Calculated properties

## orthorhombic Sn2In3Ca (space group Cmmm)
r2SCAN results
ε_2^inter(3 eV): 6.7
ε_2^inter(5 eV): 3.0

## monoclinic NiY6S5 (space group C2/m)
r2SCAN results
ε_2^inter(0.5 eV): 46
ε_2^inter(0.75 eV): 36
ε_2^inter(1 eV): 26
ε_2^inter(1.25 eV): 20
ε_2^inter(1.5 eV): 15
ε_2^inter(2 eV): 8.0

## tetragonal Fe2Mn2VTaGe2 (space group P-4m2)
r2SCAN results
ε_2^inter(0.5 eV): 42
ε_2^inter(0.75 eV): 34
ε_2^inter(1 eV): 37
ε_2^inter(1.25 eV): 35
ε_2^inter(1.5 eV): 33
ε_2^inter(2 eV): 26

## hexagonal TiHfCSb (space group P-6m2)
r2SCAN results
ε_2^inter(3 eV): 10
ε_2^inter(5 eV): 12

## Ni8Si2P (space group Immm)
r2SCAN results
ε_2^inter(0.5 eV): 78
ε_2^inter(0.75 eV): 60
ε_2^inter(1 eV): 43
ε_2^inter(1.25 eV): 36
ε_2^inter(1.5 eV): 29
ε_2^inter(2 eV): 18

## rhombohedral PtTi3N (space group R-3c)
r2SCAN results
ε_2^inter(3 eV): 16
ε_2^inter(5 eV): 10

## orthorhombic AlSr2Ge (space group Amm2)
r2SCAN results
ε_2^inter(0.5 eV): 1.9
ε_2^inter(0.75 eV): 5.2
ε_2^inter(1 eV): 8.8
ε_2^inter(1.25 eV): 13
ε_2^inter(1.5 eV): 13
ε_2^inter(2 eV): 15

## orthorhombic IrRuCoW (space group Pmmm)
r2SCAN results
ε_2^inter(3 eV): 32
ε_2^inter(5 eV): 11

## rhombohedral Mo4V (space group R-3m)
r2SCAN results
ε_2^inter(0.5 eV): 50
ε_2^inter(0.75 eV): 27
ε_2^inter(1 eV): 35
ε_2^inter(1.25 eV): 39
ε_2^inter(1.5 eV): 35
ε_2^inter(2 eV): 29

## Hf3CuN (space group Cmcm)
r2SCAN results
ε_2^inter(0.5 eV): 36
ε_2^inter(0.75 eV): 26
ε_2^inter(1 eV): 25
ε_2^inter(1.25 eV): 25
ε_2^inter(1.5 eV): 22
ε_2^inter(2 eV): 19

## Heusler MnCo2Ge
r2SCAN results
ε_2^inter(3 eV): 26
ε_2^inter(5 eV): 6.9

## tetragonal Sn2Sc2Ba2O (space group I4/mmm)
r2SCAN results
ε_2^inter(3 eV): 11
ε_2^inter(5 eV): 6.8

## trigonal Al2CrTa3C2 (space group P3m1)
r2SCAN results
ε_2^inter(3 eV): 15
ε_2^inter(5 eV): 12

## monoclinic Sn2NiSc2 (space group C2/m)
r2SCAN results
ε_2^inter(3 eV): 12
ε_2^inter(5 eV): 11

## tetragonal Al2Pt3Nb (space group P4/mmm)
r2SCAN results
ε_2^inter(0.5 eV): 43
ε_2^inter(0.75 eV): 45
ε_2^inter(1 eV): 37
ε_2^inter(1.25 eV): 30
ε_2^inter(1.5 eV): 24
ε_2^inter(2 eV): 16

## Pd3CuAg2 (space group P-3m1)
r2SCAN results
ε_2^inter(3 eV): 9.7
ε_2^inter(5 eV): 5.0

## EuIn2 (space group P63/mmc)
r2SCAN results
ε_2^inter(3 eV): 16
ε_2^inter(5 eV): 4.2

## Pd6Cu5Zn (space group Cmmm)
r2SCAN results
ε_2^inter(0.5 eV): 18
ε_2^inter(0.75 eV): 21
ε_2^inter(1 eV): 18
ε_2^inter(1.25 eV): 28
ε_2^inter(1.5 eV): 28
ε_2^inter(2 eV): 20

## tetragonal Sn3Au4AgBa2 (space group P-4m2)
r2SCAN results
ε_2^inter(3 eV): 7.8
ε_2^inter(5 eV): 5.9

## orthorhombic AlPd6Mg5 (space group Immm)
r2SCAN results
ε_2^inter(0.5 eV): 46
ε_2^inter(0.75 eV): 14
ε_2^inter(1 eV): 6.7
ε_2^inter(1.25 eV): 4.5
ε_2^inter(1.5 eV): 3.8
ε_2^inter(2 eV): 5.8

## cubic BiAuPtPd (space group F-43m)
r2SCAN results
ε_2^inter(0.5 eV): 25
ε_2^inter(0.75 eV): 69
ε_2^inter(1 eV): 33
ε_2^inter(1.25 eV): 16
ε_2^inter(1.5 eV): 11
ε_2^inter(2 eV): 27

## YMg2Si2 (space group I4/mmm)
r2SCAN results
ε_2^inter(3 eV): 11
ε_2^inter(5 eV): 9.5

## monoclinic GaCu3Zr (space group P21/m)
r2SCAN results
ε_2^inter(0.5 eV): 66
ε_2^inter(0.75 eV): 55
ε_2^inter(1 eV): 42
ε_2^inter(1.25 eV): 34
ε_2^inter(1.5 eV): 26
ε_2^inter(2 eV): 18

## rhombohedral Au3Ag2F6 (space group R-3c)
r2SCAN results
ε_2^inter(0.5 eV): 0.83
ε_2^inter(0.75 eV): 4.0
ε_2^inter(1 eV): 2.3
ε_2^inter(1.25 eV): 0.77
ε_2^inter(1.5 eV): 0.28
ε_2^inter(2 eV): 0.79